Simulation summary

TiPdP (Pnma); r2SCAN (remark: metallic, and in good metals electrons carry most of the heat); bulk over shear modulus: 2.52; longitudinal sound speed: 6.05 km/s; transverse sound speed: 3.08 km/s; mean sound speed: 3.45 km/s; Debye temperature: 423 K; minimum lattice thermal conductivity: 1.1 W/(m K)
LaRuGa3 (Pm-3m); r2SCAN; elastic constant (C11): 162 GPa; elastic constant (C12): 78.9 GPa; elastic constant (C44): 68.7 GPa
La2AuTe (Cmcm); r2SCAN+rVV10; formation energy: -1.29 eV per atom
Sc4SiTeSe2 (P2/m); r2SCAN; permittivity at 633 nm (ε1): 4.2; permittivity at 633 nm (ε2): 11